## orthorhombic BaAu$_{2}$P$_{4}$ (Fddd, orthorhombic), ε$_{biax}$ = +2% in the (010) plane
HISS results
calculated minimum vertical band gap: 1.286 eV
strain energy: 3.066 meV atom⁻¹
average in-plane normal stress (+ tensile, − compressive): 1.045 GPa

## rhombohedral AlBAs$_{2}$ (R3m, rhombohedral), pressurized to 20 GPa
hybrid DFT (HSE06) results
calculated minimum vertical band gap: 1.746 eV

## orthorhombic ordered Ge$_{0.5}$Si$_{0.5}$O$_{2}$ (Cmmm, orthorhombic), ε$_{biax}$ = -2% in the (001) plane
r²SCANh results
calculated minimum vertical band gap: 5.314 eV

## tetragonal GeSi$_{5}$ (I-4m2, tetragonal), under uniaxial strain of -2.4% in the [001] direction, other dimensions fixed
DFT (PBEsol) results
calculated minimum vertical band gap: 0.225 eV